hemimorphite (Zn₄Si₂O₇(OH)₂·H₂O) by r2SCAN => mass density 3.48 g/cm3, decomposition energy ΔEd (compound minus competing phases) 14 meV per atom, cohesive energy (E_coh) 4.53 eV/atom; vs measured: density = 3.45 g/cm³ (hemimorphite, mineral specific gravity)
InSbSe₃ [Cmc2₁, no. 36] by r2SCAN+rVV10 => mass density 5.87 g/cm3, decomposition energy ΔEd (compound minus competing phases) 22 meV per atom, cohesive energy (E_coh) 3.16 eV/atom; vs measured: InSbSe3 (α, orthorhombic): density = 6.16 g/cm³
SrUF₆ [Fm-3m, no. 225] by r2SCAN+rVV10 => mass density 3.78 g/cm3, decomposition energy ΔEd (compound minus competing phases) 142 meV per atom, cohesive energy (E_coh) 5.67 eV/atom
ScAl₇C₃₂N₁₆H₃₂Br₂₄ [C2, no. 5] by r2SCAN+D4 => mass density 2.66 g/cm3, decomposition energy ΔEd (compound minus competing phases) 205 meV per atom
β-germanium(IV) selenide [P2₁/c, no. 14] by r2SCAN+rVV10 => mass density 4.34 g/cm3, decomposition energy ΔEd (compound minus competing phases) 9 meV per atom, cohesive energy (E_coh) 3.45 eV/atom; vs measured: density = 4.39 g/cm³ (layered, α-GeS2 type); GeSe2 (phase not stated): cohesive energy = 3.14 eV per atom (heats of formation)
V₂FeGe [P4₂/mmc, no. 131] by r2SCAN => mass density 7.45 g/cm3, decomposition energy ΔEd (compound minus competing phases) 45 meV per atom, cohesive energy (E_coh) 4.75 eV/atom, total DOS at the Fermi energy 0.62 per eV per atom
Zr2CuSi2 [C2/m] by r2SCAN => mass density 6.14 g/cm3, decomposition energy ΔEd (compound minus competing phases) 7 meV per atom, cohesive energy (E_coh) 5.73 eV/atom, total DOS at the Fermi energy 0.43 per eV per atom
Zn₈Ge₈Sb₁₅As [C2, no. 5] by HSE06 => mass density 5.53 g/cm3, decomposition energy ΔEd (compound minus competing phases) 25 meV per atom
LaGd₇Nb₈O₃₂ [C2, no. 5] by r2SCAN => mass density 6.72 g/cm3, decomposition energy ΔEd (compound minus competing phases) 3 meV per atom, cohesive energy (E_coh) 7.05 eV/atom
AgHg₇In₃₂Se₂₄ [P1, no. 1] by r2SCAN+rVV10 => mass density 6.55 g/cm3, decomposition energy ΔEd (compound minus competing phases) 104 meV per atom, cohesive energy (E_coh) 2.86 eV/atom, total DOS at the Fermi energy 0.11 per eV per atom
Sr₂₃ZnNi₂₄O₇₂ [Cm, no. 8] by r2SCAN+U => mass density 5.33 g/cm3, decomposition energy ΔEd (compound minus competing phases) 21 meV per atom
CoSn [P6/mmm, no. 191] by r2SCAN => mass density 8.62 g/cm3, decomposition energy ΔEd (compound minus competing phases) 52 meV per atom, cohesive energy (E_coh) 3.94 eV/atom, total DOS at the Fermi energy 0.51 per eV per atom